First-principles data

At the r2SCAN level, O6PtScSr2 in C2/m, #12 shows an atomic volume of 13 Å^3/atom.